Computed values

Crystal, Symmetry, Case, Theory, Remark, Result
"silicon (100) surface (2×1) whose dimers each carry one hydrogen atom and one NH2 group, with all the groups on the same side of the row", -, "surface Si atom (bonded to N and Si, and to F and Cl of the adsorbate; 0.5 Å above the adsorbate-free surface's top heavy atom) beside reacted ClF3 (split into Cl (on Si) and 3 × F (on Si)), adsorbate coverage of 0.85 per nm²", PBEsol ΔSCF on r2SCAN+rVV10 geometries, other products may be lower, silicon 2p3/2 ionisation energy referred to the adsorbate-free surface's vacuum level after calibration against a single measured line 106.20 eV; Si 2p3/2 CLS relative to the substrate component 2.82 eV
otherwise clean (10-10)-oriented In0.25Ga0.75N surface, -, "reaction Mg(C5H5)2(g) + NH2* → NH(MgC5H5)* + C5H6(g) (exchange with a surface group; the two bonds swap partners) at a surface Ga atom, H* on an N next to the site, 1.39 nm² cell", r2SCAN+rVV10, not checked against measurements; one random arrangement of the alloy, "reaction energy from separated reactants to separated products -0.35 eV; ΔE_rxn from the separated reactants to the adsorbed products, prior to desorption -1.43 eV; E_des of the gaseous product 1.08 eV"
low-density a-InGaZnO4 model with ρ = 5.53 g·cm⁻³, -, "O atom (bonded to 3 In and 1 Zn at 2.05 to 2.15 Å), pristine, quenched model 6", LAK on r2SCAN geometries, such values missed their lab check; a learned potential made the glass, oxygen-17 quadrupolar coupling C_Q -2.77 MHz
polar orthorhombic (Pca21) HfO2 with Gd on 3.12% of the cation sites and Nb on 3.12% of the cation sites, -, "stress-free, one quasi-random Hf30GdNbO64 cell, single domain, axis 1 the long one and 3 along the polarization as counted from fluorite", DFT (PBEsol), not checked against measurements, "33 component of the piezoelectric strain tensor d -2.1 pm/V; 31 component of the piezoelectric strain tensor d -3.0 pm/V; 32 component of the piezoelectric strain tensor d -1.9 pm/V; 15 component of the piezoelectric strain tensor d -2.7 pm/V; 24 component of the piezoelectric strain tensor d 8.1 pm/V; substrate-clamped piezoelectric response d33,f along c -3.63 pm/V"
the gas-phase dissociative ionization e⁻ + Mo(C6H6)2 → Mo(C6H6)⁺ + C6H6 + 2 e⁻, -, -, B2GP-PLYP-D3(BJ)//ωB97X-D3(BJ), not checked against measurements, thermodynamic threshold energy at 0 K 9.73 eV
chlorine adatom layer on the CoSi2(110) surface exposing both cobalt and silicon, -, slab area 1.21 × 10⁻¹⁴ cm² per cell, harmonic free energies on r2SCAN+rVV10//rev-vdW-DF2, "not checked against measurements; rough, and ignores reactions", "equilibrium surface density of the adlayer, 200 °C, 10 Pa Cl2 9.9 per nm²; equilibrium surface density of the adlayer, 300 °C, 10 Pa Cl2 9.9 per nm²; equilibrium surface density of the adlayer, 400 °C, 10 Pa Cl2 9.9 per nm²"
"Y,Ga-codoped polar orthorhombic (Pca2_1) Hf0.5Zr0.5O2 with Y on 3.12% and Ga on 3.12% of the cation sites and compensating vacancies on 1.56% of the O sites", -, "0 GPa, Hf15Zr15YGaO63 quasirandom supercell, single configuration", DFT (PBEsol), not checked against measurements, "isotropic aggregate bulk modulus, (KV + KR)/2 208 GPa; Hill shear modulus, GH 97 GPa"
Au, Fm-3m, "arsenic on a gold site at a coherent twin boundary (CTB) on (111), relative to the bulk site", PBEsol on rescaled r2SCAN geometries (VASP), not checked against measurements, "E_seg (hexagonal stacking, 0.0 Å from the fault midplane) -0.050 eV; site energy at 2.4 Å from the fault center (cubic stacking) -0.046 eV"